Ag<sub>2</sub>InAs (P4/nmm); r2SCAN+rVV10; total magnetic moment per atom 0.0 μB/atom
A15 Nb, no spin; r2SCAN; E<sub>f</sub> 0.1 eV atom⁻¹
PdPt9 (P-6m2); r2SCAN; E<sub>f</sub> 0.0 eV atom⁻¹
ZrSi<sub>2</sub>S<sub>6</sub> (P2<sub>1</sub>/c); r2SCAN+D4; E<sub>f</sub> -1.1 eV atom⁻¹
trigonal Sb1 Si1 Te4 (P-3, trigonal); r2SCAN+rVV10; ρ 5.64 g/cm3; signed distance to the hull of all other phases (positive above) 51 meV atom⁻¹; atomisation energy per atom 3.00 eV atom⁻¹; density of states at the Fermi energy 0.23 per eV per atom
La<sub>3</sub>RuGe<sub>2</sub> (Pnma); r2SCAN; bulk modulus B 56 GPa
ZnZrO<sub>3</sub> (P2<sub>1</sub>); r2SCAN; V/N 12 Å³/atom
TiNb<sub>2</sub>O<sub>4</sub> (Pm); r2SCAN+U; ρ 5.92 g/cm3; signed distance to the hull of all other phases (positive above) 87 meV atom⁻¹; density of states at the Fermi energy 0.15 per eV per atom
Mn<sub>2</sub>FeGa(100) surface (P4/mmm); r2SCAN; E<sub>surf</sub> 1.7 J/m²
Mn<sub>6</sub>Fe<sub>2</sub>W<sub>3</sub>O<sub>18</sub> (P1); r2SCAN+U; V/N 12 Å³/atom
CrNb<sub>5</sub>O<sub>6</sub> (P4/mmm); PBEsol; E<sub>f</sub> -2.0 eV atom⁻¹
V3CoNi2Si3 (Amm2); PBEsol; maximum magnetic moment on an individual atom 0.58 μB; magnetization 0.00 T; absolute spin polarisation at the Fermi level 0.00 %; energy gain of the FM state over the most stable alternative spin configuration -12 meV per magnetic atom
Hg<sub>2</sub>SnS<sub>4</sub> (P-42m); r2SCAN+rVV10; total magnetic moment per atom 0.0 μB/atom
Ag<sub>2</sub>HfGeO<sub>5</sub> (Pnma); r2SCAN; E<sub>f</sub> -1.9 eV atom⁻¹
CsAs<sub>2</sub>Cl<sub>7</sub> (Pnma); r2SCAN; ρ 2.72 g/cm3; atomisation energy per atom 2.68 eV atom⁻¹
CoAl<sub>2</sub>Se<sub>4</sub> (Fd-3m); r2SCAN+rVV10; V/N 21 Å³/atom